First-principles data

Crystal  Space group  Functional  Calculated band gap [eV]
In4Sb3Se  I-42m  r2SCAN+SOC  0.00